r2SCAN+rVV10 run on hafnium-doped 2H-WSe2 (P63/mmc) at a doping level of 6.7×10²⁰ atoms/cm³ (4.17% W-site substitution), layered bulk, ordered neutral dopant array, undoped-host r2SCAN+rVV10 cell, -6m2 site (remark: not checked against measurements) finished: average Hf nearest-neighbor distance = 2.611 angstrom, off-site displacement of the hafnium atom = 0.00 angstrom, mean nearest-neighbour distance at the substitution site in the pristine host = 2.533 angstrom